DFT results

We ran r2SCAN on a two-dimensional structure of Sn3Se5Te and found that its mean distance to the closest neighbouring atom is 2.737 Å, its vertical height h between the lowest and highest atoms is 3.430 Å, its cell parameter a is 3.892 Å, its b is 20.15 Å and its average Sn-site bond length (6 nearest neighbors) is 2.758 Å. When a two-dimensional structure of WSSe is calculated with PBEsol, the mean distance to the closest neighbouring atom is 2.438 Å, the vertical height h between the lowest and highest atoms is 3.384 Å, the cell parameter a is 3.208 Å, the b is 5.547 Å and the average W-site bond length (6 nearest neighbors) is 2.462 Å. We ran PBE on tetragonal MoTiBa2O6 in #123 ((001) in-plane biaxial strain of -1.5%, no out-of-plane cell relaxation) and found that its mean distance to the closest neighbouring atom is 2.152 Å, its shortest center-to-vertex distance in the Mo coordination polyhedron is 1.983 Å and its maximum first-shell bond length around molybdenum is 2.055 Å. We ran PBE on monoclinic Hf5C5O2 in #12 (in the Hf5N5O2 lattice) and found that its mean distance to the closest neighbouring atom is 1.944 Å and its d_avg (C site to first-shell neighbours) is 2.136 Å. We ran PBEsol on GaInN2 in P4/mmm (on the lattice of ScInN2) and found that its mean distance to the closest neighbouring atom is 2.277 Å and its average Ga-site bond length (6 nearest neighbors) is 2.286 Å. We ran PBEsol on monoclinic SnSi3O8 in #5 ((001) in-plane biaxial strain of -3.6%, no out-of-plane cell relaxation) and found that its mean distance to the closest neighbouring atom is 1.653 Å, its shortest center-to-vertex distance in the Sn coordination polyhedron is 1.943 Å and its maximum first-shell bond length around tin is 1.955 Å. We ran PBEsol on trigonal Al3NPAs in #156 ((0001) in-plane biaxial strain of -2.4%, no out-of-plane cell relaxation) and found that its mean distance to the closest neighbouring atom is 2.121 Å, its shortest center-to-vertex distance in the P coordination polyhedron is 2.261 Å and its maximum first-shell bond length around phosphorus is 2.325 Å. When CaCoO2 in P4/mmm (+1.6% uniaxial strain along [100], other dimensions held) is calculated with PBE, the mean distance to the closest neighbouring atom is 2.065 Å, the shortest center-to-vertex distance in the Ca coordination polyhedron is 2.502 Å and the maximum first-shell bond length around calcium is 2.526 Å. We ran PBEsol on monoclinic Sn2NiAg5 in #6 ((100) in-plane biaxial strain of +1%, no out-of-plane cell relaxation) and found that its mean distance to the closest neighbouring atom is 2.819 Å, its shortest center-to-vertex distance in the Sn coordination polyhedron is 2.765 Å and its maximum first-shell bond length around tin is 3.122 Å. When Se in P3121 (+1.2% shear strain between [0001] and [11-20]) is calculated with PBE+D3(BJ), the mean distance to the closest neighbouring atom is 2.443 Å, the shortest center-to-vertex distance in the Se coordination polyhedron is 2.443 Å and the maximum first-shell bond length around selenium is 2.445 Å. We ran PBEsol on rhombohedral AlFeLa2O6 in #148 ((0001) in-plane biaxial strain of +1%, no out-of-plane cell relaxation) and found that its mean distance to the closest neighbouring atom is 2.020 Å, its shortest center-to-vertex distance in the La coordination polyhedron is 2.469 Å and its maximum first-shell bond length around lanthanum is 2.469 Å. We ran PBEsol on orthorhombic VScSi2 in #26 (under uniaxial strain of +4.5% in the [001] direction, other dimensions fixed) and found that its mean distance to the closest neighbouring atom is 2.503 Å, its shortest center-to-vertex distance in the V coordination polyhedron is 2.628 Å and its maximum first-shell bond length around vanadium is 2.795 Å. When Pt3NiGe2Si2 in Pm (+3% biaxial strain in the (001) plane, other dimensions held) is calculated with PBEsol, the mean distance to the closest neighbouring atom is 2.437 Å, the shortest center-to-vertex distance in the Pt coordination polyhedron is 2.453 Å and the maximum first-shell bond length around platinum is 3.130 Å. We ran PBEsol on tetragonal RuCo in #129 (in the CoFe lattice) and found that its mean distance to the closest neighbouring atom is 2.418 Å and its average Ru-site bond length (12 nearest neighbors) is 2.524 Å. We ran PBE on tetragonal AlZn2Pt3 in #123 (in the Ni3Zn2Al lattice) and found that its mean distance to the closest neighbouring atom is 2.496 Å and its d_avg (Pt site to first-shell neighbours) is 2.651 Å. When hexagonal SnSc2CdO6 in #187 (in the CdIn2SnO6 lattice) is calculated with r2SCAN, the mean distance to the closest neighbouring atom is 2.059 Å and the average Sc-site bond length (6 nearest neighbors) is 2.265 Å.